Computed values

According to r2SCAN+rVV10, the reaction O-SiMe(OMe)2* + H2O → O-SiMe(OH)(OMe)* + MeOH (co-reactant's ligand exchange; following O-H* + SiMe(OMe)3 → O-SiMe(OMe)2* + MeOH; the grafted Si is bonded to one O of the surface) on OH-terminated α-cristobalite SiO2(101) with 4.9 OH nm⁻² as single silanols (1.63 nm² cell) has a TS bond length of the new Si-O bond of 1.80 Å, a H-O distance at the transition state (a bond that the reaction forms, shorter of two) of 1.25 Å, a H-O distance at the transition state (a bond that the reaction forms, longer of two) of 1.40 Å, an interatomic O-H distance at the TS for the shorter of two bonds that break of 1.06 Å, an interatomic O-H distance at the TS for the longer of two bonds that break of 1.17 Å and a saddle-point distance R(Si···O) of the bond broken in the reaction of 1.95 Å.